Simulation summary

Within r2SCAN meta-GGA, Tm on SiGe(110) is found to have an interfacial energy of -2.84 J/m². a film of ScNi2Ga on O-terminated diamond(001) was studied in r2SCAN meta-GGA, where its interfacial energy equals -4.36 J/m².